| formula | space group | system | method | remark | result |
|---|---|---|---|---|---|
| Ti3C2Ge | P63/mmc | - | LDA | - | DOS within ~0.4 eV of E<sub>F</sub> 0.318 states/eV per atom |
| NbW2Mo3S6Se6 | P-62m | - | LDA | doubtful | DOS within ~0.4 eV of E<sub>F</sub> 0.197 states/eV per atom |
| Ni<sub>8</sub>Al<sub>4</sub>Bi<sub>3</sub>Sb | Cm, No. 8 | - | LDA | - | DOS within ~0.4 eV of E<sub>F</sub> 0.447 states/eV per atom; excess enthalpy over a mechanical mixture of Pmn21 Ni<sub>2</sub>AlBi and Pmn21 Ni<sub>2</sub>AlSb 8.309 meV/atom |
| TaWMo<sub>5</sub>P<sub>7</sub> | P3m1, No. 156 | neutral Ta<sub>P</sub> defect (site 3 of 7), supercell of 42 atoms | GGA-PBE | - | DOS within ~0.4 eV of E<sub>F</sub> 0.439 states/eV per atom |